KGeNO (Pca21), (100) surface, 8.6 Å film
functional: HSE06
surface energy: 0.9 J m-2

Ga2AlP2Sb(010) surface (Cm, #8), slab thickness = 6.0 Å
functional: PBEsol+D3(BJ)
remark: doubtful: it includes the strain energy of another functional's geometry
surface energy: 1.1 J m-2

HfZr2(001) surface (Cmcm, #63), slab thickness = 10.1 Å
functional: PBEsol
surface energy: 1.8 J m-2

BaMg2AgGa(100) surface (I4mm, #107), slab thickness = 9.3 Å
functional: HSE06
remark: doubtful: it includes the strain energy of another functional's geometry
surface energy: 0.7 J m-2

RuIr3(111) surface (Pm-3m, #221), slab thickness = 4.4 Å
functional: TM
remark: doubtful: it includes the strain energy of another functional's geometry
surface energy: 3.0 J m-2

Ni5Si2 (Cccm), (110) surface, 10.0 Å film
functional: r2SCAN
surface energy: 1.9 J m-2

Rb2CaCl2I2(100) surface (I4/mmm, #139), slab thickness = 5.3 Å
functional: optB88-vdW
remark: doubtful: it includes the strain energy of another functional's geometry
surface energy: 0.3 J m-2

SrIrZn2(11-20) surface (R-3m, #166), slab thickness = 8.6 Å
functional: r2SCAN
surface energy: 1.1 J m-2

tetragonal Zr2Cu(110) surface, slab thickness = 11.3 Å
functional: r2SCAN
surface energy: 1.8 J m-2

Fe2Al3(001) surface (I4/mmm, #139), slab thickness = 7.1 Å
functional: MEAM (force field)
surface energy: 1.3 J m-2

rutile-type ruthenium dioxide(110) surface, slab thickness = 15.8 Å
functional: SCAN+rVV10
remark: doubtful: it includes the strain energy of another functional's geometry
surface energy: 1.7 J m-2

K3NbO2S2(110) surface (Fmm2, #42), slab thickness = 10.3 Å
functional: r2SCAN
surface energy: 0.3 J m-2